Calculated properties

Q: What does vdW-DF-cx give for Sr3NbN3 (strontium niobium nitride) in Cmcm?
A: The average electron effective mass is 0.74 m_e.

Task: estimate the DFT (r2SCAN) result for Ag4In3Sb (silver indium antimonide) in Cmmm.
Answer: density 8.088 g cm⁻³, ⟨dNN⟩ 2.849 Å, unit cell dimension a 6.439 Å, lattice parameter b 12.11 Å, cell parameter along the c axis 4.728 Å and average Ag-site bond length (6 nearest neighbors) 2.917 Å